* bare GaN(101̄0) surface, ordered monolayer of the carboxylic acid C13H23F3O2 (R-COOH → RCOO* + H*, R = 12,12,12-trifluorododecyl, H* on a surface anion): r2SCAN+rVV10 on rev-vdW-DF2 geometries (remark: not checked against measurements; a small difference, which magnifies errors) ΔE per added molecule (2.43 → 3.04 molecules/nm², ΔE < 0 favorable) -4.8 eV, ΔE per added molecule (3.04 → 4.06 molecules/nm², ΔE < 0 favorable) -3.2 eV
* bare Al(111), ordered monolayer of the thiol C7H8S (R-SH → RS* + ½ H2, R = benzyl): r2SCAN+rVV10 on rev-vdW-DF2 geometries (remark: not checked against measurements; a thicker slab binds a little more weakly; a small difference, which magnifies errors) ΔE per added molecule (3.63 → 4.15 molecules/nm², ΔE < 0 favorable) -1.4 eV, ΔE per added molecule (4.15 → 4.84 molecules/nm², ΔE < 0 favorable) -1.5 eV